r2SCAN+rVV10 run on amorphous SiO2 with 4.1 OH per nm², etch step (*O)3SiF + CF2(g) → (*O)2SiF-CF2-*O (CF2 inserting into the Si-O back bond), at a site with one Si that starts bonded to F at 1.58, O at 1.60, O at 1.61 and O at 1.63 Å, whose 1.60 Å bond breaks, 1.45 nm² cell (remark: one patch of a glass that a learned potential made; one site of one small amorphous model; the reference surface relaxed to a lower form; the surface is metastable, as it has a lower form; charges from the smooth valence density) finished: net Bader charge on the Si atom involved in the reaction at the transition state = 3.22 e, net Bader charge on the O atom involved in the reaction at the transition state = -1.47 e, net Bader charge on the C atom involved in the reaction at the transition state = 1.21 e
r2SCAN+rVV10 run on tetragonal P42/nmc Hf0.5Zr0.5O2 with Ba substituting 3.12% of the cation sites and charge-compensating vacancies on 1.56% of the O sites, polar-phase (111) in-plane lattice, ε∥ = +1%, this phase in its lowest-energy epitaxial orientation, single quasirandom Zr16Hf15BaO63 supercell (remark: this method missed its lab check; the tetragonal cell is distorted, and is tetragonal only on average) finished: total energy relative to the ferroelectric orthorhombic (Pca2_1) film = 49.4 meV per formula unit
RPBE on r2SCAN+rVV10 geometries run on metal-ferroelectric-metal stack of (001)-oriented P4mm PbZr0.5Ti0.5O3 and Cr(001) electrodes at zero bias, 16 cation planes thick, ending in (Zr,Ti)O2 below and PbO above, ordered alloy, bcc Cr strained to fit the film, abrupt single-domain model, polarized toward the top interface (remark: not checked against measurements; sensitive to spin; a band edge may be pinned at the Fermi level) finished: normal component of the electric field within the film (negative if directed against the polarisation) = -0.5 MV/cm
r2SCAN run on amorphous In-Zn oxide (In:Zn = 1:5), Zn atom (neighbours O at 1.98, 1.98 and 2.05 Å; H at 1.74 Å; nearest metal Zn at 2.89 Å; 1.74 Å from the defect) at an O vacancy holding one H (charge -1; as H on metal; the missing O was bonded to 1 In and 3 Zn; nearest metals Zn at 1.9 Å, Zn at 2.0 Å, Zn at 2.1 Å, In at 2.6 Å and Zn at 3.1 Å) (remark: such values missed their lab check; a learned potential made the glass; metals trap two of the electrons, and in HSE06 such forms are almost never as stable as charge +1; the sign means little, as η is near 1) finished: nuclear quadrupole coupling constant C_Q of ⁶⁷Zn = -11.3 MHz, quadrupolar asymmetry parameter ηQ = 0.91
B3LYP-D4/C-PCM with 12 explicit outer waters run on [Ti(H2PO4)(H3PO4)(OH)(H2O)3]²⁺ complex in water, octahedral, singlet, ligand bound by 2 phosphoryl O, protonated at phosphoryl O ×5; ligand, in any protonation state: phosphate finished: average Ti–O(phosphoryl) bond length = 1.909 Å, d_avg(Ti–OH) = 1.744 Å, mean titanium–oxygen distance for inner-sphere water ligands = 2.102 Å, total number of HBs donated to the outer solvating waters = 10, number of H-bonds accepted by the solute from the outer waters = 3
r2SCAN run on a-GaZnO (Ga:Zn = 1:1), Zn atom (bonded to 4 O; 3.02 Å from the defect) at an O vacancy holding one H (charge -1; as H on metal; the missing O was bonded to 2 Ga and 1 Zn; nearest metals Ga at 1.4 Å, Ga at 2.0 Å, Zn at 2.0 Å, Ga at 3.3 Å and Ga at 3.5 Å) (remark: such values missed their lab check; a learned potential made the glass; metals trap two of the electrons; includes a lasting rearrangement of the glass) finished: nuclear quadrupole coupling constant C_Q of ⁶⁷Zn = -10.9 MHz, quadrupolar asymmetry parameter ηQ = 0.63
RPBE//rev-vdW-DF2 run on reaction SiH3Cl* → SiH3* + Cl* on Ni-terminated δ-Ni2Si(100) (axes b < a < c) precovered with 5.7 Cl per nm², slab cell with a surface area of 1.05 nm² (remark: the barrier may be too high, as the path starts above the reactants' lowest state) finished: reverse activation barrier from the separately adsorbed products = 0.40 eV, TS energy vs. gas-phase reactant = 0.10 eV, TS energy shift, covered minus clean surface, gas-referenced = 0.50 eV
r2SCAN run on amorphous In-Ga oxide (In:Ga = 1:2), O atom (bonded to 2 Ga; 3.30 Å from the defect) at an O vacancy holding one H (charge +1; as H on metal; the missing O was bonded to 3 Ga; nearest metals Ga at 1.9 Å, Ga at 2.3 Å, Ga at 2.7 Å, Ga at 2.9 Å and Ga at 2.9 Å) (remark: such values missed their lab check; a learned potential made the glass) finished: ¹⁷O quadrupole coupling constant (C_Q) = -6.95 MHz, quadrupolar asymmetry parameter ηQ = 0.43
ωB97M-V/SMD//B3LYP-D4 run on the second transition state in the aqueous oxidation of the Si-Si bond of Si(OH)3-SiH2CH3 (a cluster model of carbon-doped silicon) by HO2⁻, 3 further explicit waters, etchant at 1 mol/L, multistep oxidation; at this point: Si-O forms, Si-Si breaks, O-O breaks and H transfer finished: Si-Si Wiberg bond order (bond to the leaving group) = 0.66, IAO charge on the central Si atom = 1.59 e, IAO-derived partial atomic charge on the Si being displaced = 0.54 e
optB88-vdW//rev-vdW-DF2 run on elementary step H2O* → OH* + H* on EtCp-covered Ir(211) (1.6 EtCp nm⁻²), slab cell with a surface area of 1.82 nm² (remark: not checked against measurements) finished: reaction energy with each species adsorbed separately = -0.73 eV
ωB97M-V/SMD//B3LYP-D4 run on third intermediate in the aqueous cleavage of the Si-O bond of SiF-O at a corner of the prism Si6O9, on the edge between its two triangles, whose other corners bear H (a cluster model of SiO2) by water, 3 further explicit waters, in pure water, associative path; at this point: adduct finished: Si-O Wiberg bond order (bond to the leaving group) = 0.33, IAO charge on the central Si atom = 1.93 e, IAO-derived partial atomic charge on the O being displaced = -0.86 e
r2SCAN with HSE06 band edges run on bixbyite lanthanum oxide, Mg_{La}, substitutional site 8a, coordination number 6 with O ligands, mean bond length at the site 2.45 Å (remark: this method missed its lab check on levels) finished: zero-phonon energy for electron capture at a centre of charge 0 = 3.93 eV, relaxation energy for electron capture in charge state 0 = 1.37 eV, mean energy of the phonons coupled to electron capture by a center of charge 0 = 47 meV, lower bound on the Huang–Rhys factor S for electron capture in charge state 0 = 29.0, classical ΔEb for nonradiative electron capture at charge 0 = 1.20 eV, emission FWHM at 300 K for electron capture in charge state 0 = 0.70 eV
r2SCAN ΔSCF on r2SCAN+rVV10 geometries run on aminated monoclinic HfO2(001) slab with 3.8 NH2 and 3.8 OH per nm², both in bridge sites, Hf atom (bonded to 4 N, and to O and N of the surface) of intact adsorbed Hf(NMe2)4, θ = 0.95 nm⁻² (remark: its lab check passed, but had no case like this; the surface is metastable, as it has a lower form; at best metastable, as a reacted form is lower; less sure for a transition metal in a compound) finished: binding energy offset of the hafnium 4f7/2 photoemission peak from the substrate's own peak = -0.90 eV, initial-state Hf 4f7/2 chemical shift referenced to the substrate signal = -0.86 eV, Hf 4f7/2 XPS shift due to final-state effects, measured from the substrate's own peak = -0.04 eV
LDA run on rocksalt CaO with 1 Ca replaced by Be in a supercell of 16 formula units, stress-free R3m reference state, axes apc ≤ bpc ≤ cpc, monodomain at 0 K, fixed-strain boundary conditions (remark: the same calculation in r2SCAN+rVV10 missed its lab check) finished: average total (electronic + ionic) dielectric constant = 13.8, static κ along the a axis = 13.8, static dielectric tensor component εbb = 13.8, static dielectric constant along c = 13.8
ωB97M-V/SMD//B3LYP-D4 run on aqueous cleavage of the Si-C bond of SiH-CH2 at a corner of the cage Si4(CH2)6, whose other corners bear H (a cluster model of SiC) by HF, explicit solvation by 3 extra waters, 1 molar etchant, direct channel, not via an adduct (remark: this method missed its lab check) finished: electronic energy ΔE of the prereaction complex referenced to the free reactants = -21.3 kJ/mol, electronic energy of the first transition state relative to the separated reactants (2 H transfers) = 141.8 kJ/mol, electronic energy of the intact-bond intermediate relative to the reactant asymptote = 138.1 kJ/mol, electronic energy of the second transition state relative to the separated reactants (Si-F forms and Si-C breaks) = 146.4 kJ/mol, electronic energy of the product complex relative to the isolated reactants = -105.2 kJ/mol
r2SCAN+rVV10 run on β-Si3N4(10-10) (4.5 NH2/nm², 4.5 NH/nm²) after uptake of 6.0 HF/nm², removal of one surface atom as SiF4(g), 1.32 nm² slab cell (remark: not checked against measurements; an upper bound) finished: energy of removal at the most favourable site found, using surface ligands where any are needed = 3.17 eV
r2SCAN run on a-InGaO (In:Ga = 3:1), O vacancy (charge +2) (remark: not checked against measurements; a learned potential made the glass; without the cell's charged background, about 0.2 eV higher per unit of positive charge; with the core hole its sign may differ; some sites aren't minima in HSE06; some sites include a lasting rearrangement of the glass) finished: initial-state O 1s binding energy shift (averaged over O atoms within 4 Å of the defect, relative to the same atoms in the defect-free structure, mean of 35 sites) = 0.18 eV, minimum over 35 defect sites of the mean initial-state O 1s core-level binding-energy shift of O atoms within 4 Å of the defect, relative to the same atoms without the defect = -0.11 eV, initial-state O 1s binding energy shift (averaged over O atoms within 4 Å of the defect, relative to the same atoms in the defect-free structure, maximum of 35 sites) = 0.48 eV
RPBE ΔSCF on r2SCAN+rVV10 geometries run on bare Al(111) surface, C atom (in C2H4; bonded to 2 H and C, and to Al of the surface; one of 2 alike) of the adsorbed product of the step Et* → CH2=CH2* + H* (earlier: Et is adsorbed alone), θ = 0.91 nm⁻² (remark: its lab check passed, but had no case like this; the product may have lower forms) finished: BE(C 1s) relative to the Fermi edge with single-line experimental calibration = 283.16 eV
r2SCAN+rVV10 run on bare germanium (001) wafer surface, 2×1 reconstructed, neutral S atom on Ge's site, in-plane supercell area 1.28 nm² (remark: this method missed its lab check; includes a rearrangement of the surface; may include the trapping of the dopant's carrier) finished: segregation energy to the 4th atomic layer from the 9th, under a dimer row (negative = energetically favored) = -1.38 eV
r2SCAN+rVV10 run on O(2×1)/W(110) with threefold-hollow adsorption at θ_O = 0.5, surface W atom (bonded to 2 O and 10 W, and to N of the adsorbate; 1.0 Å below the adsorbate-free surface's top heavy atom) beside the adsorbed product of the step Hf(NMe2)4 → Hf(NMe2)3* + NMe2*, θ = 0.88 nm⁻² (remark: the product may have lower forms) finished: shortest W-O bond distance = 2.06 Å, W-O bond length (max) = 2.11 Å, shortest W–W bond = 2.59 Å, maximum W–W bond length = 3.26 Å, length of the W-N bond to the adsorbed species = 2.23 Å
optB88-vdW//rev-vdW-DF2 run on CH3O adsorbed on the Rh(211) surface with 1.7 preadsorbed EtCp ligands per nm², slab cell with a surface area of 1.78 nm² (remark: the same calculation in rev-vdW-DF2 missed its lab check on clean surfaces) finished: formation energy (gas-phase references: CH4, H2O, H2) = 0.30 eV
PBEsol run on amorphous InGaZnO4 with 6.9 OH/nm², band of the scissor of CH2 bonded to C and Zn (one mode per cell) at the reacting site before the step O-H* + O-ZnEt* → (O)2Zn* + C2H6 (earlier: ZnEt2 binds at O-H and loses Et as C2H6), 1.2 nm² per periodic cell (remark: not checked against measurements; one small patch, and a learned potential made the glass; rough, from few k-points) finished: IR intensity per cell summed over both in-plane directions = 0.1 km/mol
HSE06 on r2SCAN geometries run on amorphous In-Zn oxide (In:Zn = 2:1), O atom (bonded to 4 In; 3.46 Å from the defect) (the higher in coupling of 2 such) at an O vacancy (charge 0; the missing O was bonded to 2 In and 1 Zn; nearest metals In at 1.5 Å, In at 1.9 Å, Zn at 2.1 Å, Zn at 3.6 Å and In at 3.6 Å) (remark: such values missed their lab check; a learned potential made the glass; includes a lasting rearrangement of the glass) finished: ¹⁷O quadrupole coupling constant (C_Q) = -1.14 MHz
DD-RSH-CAM run on ordered Ga0.875Al0.125As (space group No. 216), Nb_{Al}, ordered alloy finished: zero-phonon energy for electron capture at a centre of charge +1 = 1.39 eV, relaxation energy for electron capture in charge state +1 = 0.11 eV, mean energy of the phonons coupled to electron capture by a center of charge +1 = 28 meV, lower bound on the Huang–Rhys factor S for electron capture in charge state +1 = 4.0, classical ΔEb for nonradiative electron capture at charge +1 = 3.71 eV, free-to-bound emission peak (radiative electron capture, initial q = +1) = 1.28 eV